Simulation summary

1. monoclinic hafnium(IV) oxide, S substituting for O (S_O), charge +1, spin 1/2, on the O site with 3 Hf at a mean 2.08 Å, about C1 symmetry, nucleus: S with 2 O at 2.35 to 2.58 Å and 4 Hf at 2.43 to 2.89 Å, part of the defect and with the most spin: PBEsol on HSE06 geometries (remark: this charge is never the stable one; the isotropic part lacks core polarization) isotropic component of the sulfur-33 hyperfine interaction 25.5 MHz, b(³³S) [A∥ = a + 2b] 52.7 MHz